Computed values

- TiHfN (Cmmm, no. 65): r2SCAN meta-GGA enthalpy of formation -1.39 eV atom⁻¹